Nb-Au compound Nb3Au in Pm-3n; PBE+D3; formation energy: -0.11 eV per atom
Ce-Co-In compound CeCoIn5 in P4/mmm; revPBE+D3; formation energy: -0.26 eV per atom